Calculated properties

## rutile tin dioxide, Ta_Sn-Zn_Sn pair, charge +1, spin 1, about C1 symmetry, nucleus: Sn with 6 O at 2.02 to 2.19 Å, 4.93 Å from the atom with the most spin
HSE06 results
remark: the isotropic part lacks core polarization
¹¹⁹Sn isotropic hyperfine parameter: 69.6 MHz
¹¹⁹Sn dipolar hyperfine coupling T (A∥ = a_iso + 2T): 3.07 MHz